DFT results

With HSE06, we obtain for Sr4Mg4Ga3Sn (space group Pm) (remark: doubtful: it includes the strain energy of another functional's geometry) an enthalpy of mixing ΔH_mix from the Pnma end members SrMgSn and SrMgGa of 7.061 meV per atom.